crystal; symmetry; method; result
Ti2Zn2Ga; Cmmm; r2SCAN meta-GGA; "volume-normalised absorption cross-section of a small spherical particle in water over 400–700 nm 16 μm²/μm³; volume-normalised absorption cross-section of a small spherical particle in water over 700–1350 nm 4.7 μm²/μm³"
triclinic C12H11Br2HgN3O2; P-1; r2SCAN+rVV10 shifted to the HSE06 gap; "direct-transition absorption onset at α = 1 × 10⁴ cm⁻¹ 2.79 eV; calculated onset energy in excess of the band gap Eg 0.06 eV; direct-transition absorption onset at α = 10 × 10⁴ cm⁻¹ 2.91 eV; linear absorption coefficient (direct transitions, 589 nm) 0.00 per μm; ideal solar cell efficiency for a 0.5 μm thick absorber with direct absorption only 6.2 %"